DFT-HSE06 run on Mg2CdZn2Te5 (P1), In substituting for Zn (site 1 of 2), 1 in 6 (remark: doubtful) finished: net spin magnetic moment per cell = 0.500 Bohr magnetons, maximum spin magnetic moment on a single atom = 0.131 Bohr magnetons
DFT-HSE06 run on Mg2CdZnO4 (P4/mmm), neutral magnesium-site vacancy (site 2 of 2), supercell of 32 atoms (remark: doubtful) finished: net spin magnetic moment per cell = 0.500 Bohr magnetons, maximum spin magnetic moment on a single atom = 0.076 Bohr magnetons
MS0 run on Cr4CoGaS8 (F-43m), Bi substituting for S (next to 1 Co and 3 Cr), 1 in 32 finished: net spin magnetic moment per cell = 57 Bohr magnetons, maximum spin magnetic moment on a single atom = 3.071 Bohr magnetons
DFT-r2SCAN run on B-Nb2O5 (C2/c), substitutional rhenium impurity at the niobium site, 1 out of 8 finished: net spin magnetic moment per cell = 2 Bohr magnetons
r2SCAN+D3(BJ) run on ZrSe2Br2 (P-1), neutral bromine self-interstitial, supercell of 30 atoms finished: net spin magnetic moment per cell = 1 Bohr magnetons, maximum spin magnetic moment on a single atom = 0.270 Bohr magnetons
DFT-r2SCAN run on InGaZnO4 (R3m), substitutional erbium impurity at the indium site, 1 out of 4 finished: net spin magnetic moment per cell = 3 Bohr magnetons, maximum spin magnetic moment on a single atom = 2.947 Bohr magnetons
EV93 run on GdVO4 (I41/amd), As substituting for O, 1 in 24 finished: net spin magnetic moment per cell = 43 Bohr magnetons, maximum spin magnetic moment on a single atom = 6.758 Bohr magnetons
DFT-r2SCAN run on In5Ga2AsSb6 (Cm), neutral Ga vacancy (next to 1 As and 3 Sb), 42-atom cell (remark: doubtful) finished: net spin magnetic moment per cell = 1.092 Bohr magnetons
rev-vdW-DF2 run on RbLiCl2 (Cmcm), neutral Rb vacancy, 48-atom cell (remark: doubtful: the moment doesn't fit the electron count, so bands are partly filled on this k-mesh) finished: net spin magnetic moment per cell = 0.865 Bohr magnetons, maximum spin magnetic moment on a single atom = 0.080 Bohr magnetons
HLE16 run on Cu2CdSiSe4 (Pmn21), Bi substituting for Cd, 1 in 4 finished: net spin magnetic moment per cell = 1 Bohr magnetons, maximum spin magnetic moment on a single atom = 0.509 Bohr magnetons
DFT (LDA) run on C3N (Cmmm), substitutional sulfur impurity at the nitrogen site, dopant: S, 12.5% (remark: doubtful: the moment doesn't fit the electron count, so bands are partly filled on this k-mesh) finished: net spin magnetic moment per cell = 0.875 Bohr magnetons, maximum spin magnetic moment on a single atom = 0.497 Bohr magnetons
DFT-r2SCAN run on BaGa2O4 (Ama2), neutral barium-site vacancy, supercell of 42 atoms finished: net spin magnetic moment per cell = 2 Bohr magnetons, maximum spin magnetic moment on a single atom = 0.611 Bohr magnetons
DFT-r2SCAN run on BaPbI, neutral lead-site vacancy in a sheet, supercell of 24 atoms (remark: doubtful) finished: net spin magnetic moment per cell = 0.500 Bohr magnetons, maximum spin magnetic moment on a single atom = 0.019 Bohr magnetons
rVV10 run on Ag2TcI6 (R-3), Re substituting for Tc, 1 in 4 (remark: doubtful: the cells may be in different spin or electronic states, so their differences needn't come from the stated change) finished: net spin magnetic moment per cell = 5.947 Bohr magnetons
revTPSS run on ZrMo2O8 (P-3m1), substitutional arsenic impurity at the molybdenum site, dopant: As, 25% finished: net spin magnetic moment per cell = 1 Bohr magnetons, maximum spin magnetic moment on a single atom = 0.473 Bohr magnetons
DFT-r2SCAN run on inverse Heusler Mn2CoAl (F-43m), Hf substituting for Al, 1 in 8 finished: net spin magnetic moment per cell = 65 Bohr magnetons, maximum spin magnetic moment on a single atom = 3.700 Bohr magnetons
EV93 run on K2PbO3 (Cmc21), substitutional scandium impurity at the lead site, 1 out of 6 finished: net spin magnetic moment per cell = 1.003 Bohr magnetons, maximum spin magnetic moment on a single atom = 0.563 Bohr magnetons
r2SCAN+D3(BJ)-ATM run on Cd7Se2Te5 (R3m), neutral hydrogen interstitial, supercell of 42 atoms (remark: doubtful: the moment doesn't fit the electron count, so bands are partly filled on this k-mesh) finished: net spin magnetic moment per cell = 0.778 Bohr magnetons, maximum spin magnetic moment on a single atom = 0.056 Bohr magnetons
PBEsol+SOC run on Mg4HfSnO8 (F-43m), neutral Mg vacancy, 28-atom cell finished: net spin magnetic moment per cell = 1.999 Bohr magnetons, maximum spin magnetic moment on a single atom = 0.369 Bohr magnetons, maximum absolute local orbital moment = 0.004 Bohr magnetons
DFT-PBEsol run on Mg3BN3 (P63/mmc), substitutional niobium impurity at the magnesium site (3-fold site), 1 out of 24 (remark: doubtful: the moment doesn't fit the electron count, so bands are partly filled on this k-mesh) finished: net spin magnetic moment per cell = 2 Bohr magnetons, maximum spin magnetic moment on a single atom = 0.746 Bohr magnetons
r2SCAN+D4 run on CsGaS3 (P21/c), neutral gallium self-interstitial, supercell of 40 atoms finished: net spin magnetic moment per cell = 1 Bohr magnetons, maximum spin magnetic moment on a single atom = 0.278 Bohr magnetons
DFT (LDA) run on Ag5SbS4 (Cmc21), substitutional titanium impurity at the antimony site, 1 out of 4 finished: net spin magnetic moment per cell = 0.998 Bohr magnetons, maximum spin magnetic moment on a single atom = 0.803 Bohr magnetons
DFT-HSE06 run on Fe2Pd3Ni3 (Pmmm), neutral palladium-on-iron antisite, supercell of 32 atoms finished: net spin magnetic moment per cell = 39.18 Bohr magnetons, maximum spin magnetic moment on a single atom = 3.674 Bohr magnetons
DFT-r2SCAN run on chalcopyrite AgAlSe2 (I-42d), substitutional tantalum impurity at the silver site, 1 out of 10 finished: net spin magnetic moment per cell = 3.926 Bohr magnetons, maximum spin magnetic moment on a single atom = 1.950 Bohr magnetons